Simulation summary

CrMn2Ni in #225, +3.6% equibiaxial strain in (001); MEAM (force field); lowest zone-centre optic mode frequency (negative when imaginary): 117.8 cm-1
TiCrNiAl in #216, +2.4% [001] uniaxial strain, lateral dimensions fixed; MACE-MPA-0 (machine-learned potential); lowest zone-centre optic mode frequency (negative when imaginary): 174.6 cm-1
tetragonal calcium tungstate, +3.38% shear deformation between [110] and [001]; HSE; lowest zone-centre optic mode frequency (negative when imaginary): 83.72 cm-1
CuAuAg4 in C2/m; EAM (force field); lowest zone-centre optic mode frequency (negative when imaginary): 63.73 cm-1
Al4PAs3 in #25; GFN1-xTB (tight binding); lowest zone-centre optic mode frequency (negative when imaginary): 58.13 cm-1
PdAl6Ge2 in P-62m; GGA-PBEsol; lowest zone-centre optic mode frequency (negative when imaginary): 46.58 cm-1
Tl2AgIrCl6 in #164; GGA-PBEsol; lowest zone-centre optic mode frequency (negative when imaginary): 26.35 cm-1; average electronic part of the relative permittivity: 4.254; polarization-averaged long-wavelength refractive index: 2.063
In2TeSSe in #9; r²SCAN; lowest zone-centre optic mode frequency (negative when imaginary): 34.89 cm-1; average electronic part of the relative permittivity: 5.391; polarization-averaged long-wavelength refractive index: 2.322
NaAuZn2Sn in #107; GGA-PBEsol; lowest zone-centre optic mode frequency (negative when imaginary): 64.85 cm-1
MnIr8 in #139; GGA-PBEsol; lowest zone-centre optic mode frequency (negative when imaginary): 111.8 cm-1
LaNbGe in P4/nmm; GGA-PBEsol; lowest zone-centre optic mode frequency (negative when imaginary): 77.74 cm-1
MgInNO in #26; MACE-MPA-0 (machine-learned potential); lowest zone-centre optic mode frequency (negative when imaginary): 63.24 cm-1
Al5As4Sb in #82, [001] axis strained uniaxially by -1.6%; r²SCAN; lowest zone-centre optic mode frequency (negative when imaginary): 105.2 cm-1; lattice thermal conductivity at 300 K, averaged over x, y and z: 50.26 W/m-K; lattice thermal conductivity perpendicular to the c axis at 300 K: 51.01 W/m-K; c-axis lattice thermal conductivity at 300 K: 48.77 W/m-K; orientation-averaged phonon thermal conductivity at 300 K for isotopically pure material: 50.93 W/m-K
HgHBr in #1, in the unit cell of HgHI; PET-OMAD-S+D3(BJ) (machine-learned potential); lowest zone-centre optic mode frequency (negative when imaginary): 10.01 cm-1
SrIrZn2 in R3m, -4.5% biaxial strain in the (0001) plane, other dimensions held; SG4; lowest zone-centre optic mode frequency (negative when imaginary): 41.81 cm-1
lutetium pyrosilicate in #12, +3% equibiaxial strain in (100); GGA-PBEsol; lowest zone-centre optic mode frequency (negative when imaginary): 90.65 cm-1; average electronic part of the relative permittivity: 3.309; polarization-averaged long-wavelength refractive index: 1.819 [experiment: Lu2Si2O7 (C2/m): refractive index = 1.74 (Ce-doped)]